DFT results

When AgAlHg2S4 (space group I-42m, #121) is calculated with r2SCAN, the electronic permittivity by r2SCAN is 6.97.
We ran r2SCANh on thiospinel Cr2MgS4 and found that its net magnetic moment is 0.86 μB/atom.